a-In2O3 with interstitial H, 180-atom model no. 3 | HSE06 + transition-state theory with r2SCAN prefactors (remark: a learned potential made the glass; the activation energy is too high, to judge by measurements) | log10 of the diffusion pre-exponential factor D0 in cm²/s, charge state +1, 100 to 400 °C: -1.8
gaseous RhCl(CO)3, name: tricarbonylchlororhodium | G0W0@ωB97X-D3(BJ)//ωB97X-D3(BJ) (remark: not checked against measurements) | vertical ionization energy from occupied level 13 (counted from the HOMO, degenerate levels as one): 20.3 eV | vertical ionization energy from occupied level 14 (counted from the HOMO, degenerate levels as one): 23.4 eV | vertical ionization energy from occupied level 15 (counted from the HOMO, degenerate levels as one): 36.1 eV
alpha-Al2O3 (R-3c), Au on Al's site, charge -1, spin 1/2, about C1 symmetry, nucleus: Au with 6 O at 2.05 to 2.42 Å, part of the defect and with the most spin | hybrid DFT (HSE06) (remark: transition-metal guests' couplings missed their lab check; the orbital term is left out, and may be large) | isotropic hyperfine parameter a for ¹⁹⁷Au: -158 MHz | dipolar part T of the ¹⁹⁷Au hyperfine coupling (A∥ = a_iso + 2T): -26.8 MHz
structurally distorted (100)-oriented cubic TaN with a bare surface, surface Ta atom (bonded to 5 N, and to Si of the adsorbate; 0.5 Å below the adsorbate-free surface's top heavy atom) beside reacted SiI4 (split into I2Si (on Ta) and 2 × I (on Ta)), adsorbed at an areal density of 0.65/nm² | r2SCAN+rVV10 (remark: the thin slab distorts; the surface is metastable, as it has a lower form; other products may be lower) | min. Ta-N bond distance: 2.17 Å | max. Ta-N bond distance: 2.34 Å | surface–adsorbate Ta–Si bond length: 2.72 Å